Computed values

A substitutional Se impurity at the B site (SeB) in w-BN [P6₃mc, no. 186] (1 in 24) was studied in DFT (PBEsol), where its substitution energy E_sub equals 13.87 eV. Within r2SCAN+SOC, a substitutional Si impurity at the Al site (SiAl) in Ca₂AlO₄ [I4/mmm, no. 139] (1 in 5) is found to have a substitution energy E_sub of -1.91 eV. Pt₅TlAs [P4/mmm, no. 123] was studied in DFT (r2SCAN), where its density of electronic states g(E) within roughly 0.4 eV on either side of the Fermi level equals 0.228 states/eV per atom. Within hybrid DFT (HSE06), a substitutional Sc impurity at the Y site (ScY) in YCu₂Zn₃ [P6/mmm, no. 191] (1 in 6) is found to have a substitution energy E_sub of 0.52 eV. Within MACE-MPA-0 (machine-learned potential), a (112̄0)-oriented MgCu₂Se₂ surface [R3̄m, no. 166] (11.7 Å film) is found to have an E_surf of 0.40 J/m². a (100)-oriented In₃Ga₂PSb₄ surface [Imm2, no. 44] (8.8 Å film) was studied in PET-MAD-S 1.6 (machine-learned potential), where its E_surf equals 0.45 J/m². Within SevenNet-l3i5 (machine-learned potential), YHf₂Zr₃N₆ [C2/m, no. 12] is found to have a lowest Γ-point phonon frequency excluding acoustic modes (imaginary reported as negative) of 102.6 cm⁻¹. a (101)-oriented CaIr₂Zn₄ surface [I4/mmm, no. 139] (4.1 Å film) was studied in DFT (r2SCAN), where its density of electronic states g(E) within roughly 0.2 eV on either side of the Fermi level equals 0.452 states/eV per atom. Within DFT-LDA, an isolated sheet of H₃CdSI₃ [P1, no. 1] (2 layers) is found to have a reciprocal of the direction-averaged inverse hole effective mass of 1.355 m0. Within DFT (PBEsol), a (101̄1)-oriented Cr₈Ru₅ surface [R3̄m, no. 166] (3.9 Å film) is found to have an E_surf of 3.24 J/m². Within optB88-vdW, BaSrCu₂O₃ [P1̄, no. 2] is found to have a computed energy band gap of 1.72 eV. Within DFT (PBEsol), Sc₄Cu₃AgO₈ [R3̄m, no. 166] is found to have an electron effective mass of 0.61 m0.